Crystal; Symmetry; System; Method; Result
Sc2Zr2O7; C2/m; (010) surface, 8.9 Å film; PBEsol; surface energy 1.03 J/m²
NiFe intermetallic; R3m; Ni-site Pt (PtNi) (site 3 of 4), doped with 25% platinum; r2SCAN; "density of states within about 0.4 eV of the Fermi level 0.879 states/eV per atom; spin polarisation near the Fermi level -67.54 %; net spin moment of the cell 14.01 μB; largest spin moment on one atom 3.025 μB"
ordered Mg₀.₅Hg₀.₅Te; I4̄2d; -; r2SCAN+D3(BJ); formation energy -0.59 eV per atom
SrRu₂GeP; I4mm; -; HSE06; density of states within about 0.4 eV of the Fermi level 0.335 states/eV per atom